Computed values

Task: estimate the PBE result for ordered Hf₀.₅Zr₀.₅SiO₄ in I4̄m2, No. 119 ((001) plane strained biaxially by +0.8%).
Answer: lattice constant a 6.715 Å, lattice constant c 5.989 Å, density 5.582 g/cm³, mean distance to the nearest neighbour 1.729 Å, shortest distance from Zr to its first shell of neighbours 2.169 Å and longest distance from Zr to its first shell of neighbours 2.276 Å

Task: estimate the r²SCAN result for wurtzite SiC ((0001) plane strained biaxially by +1.5%).
Answer: lowest optical phonon at the zone centre (negative if imaginary) 270.8 cm⁻¹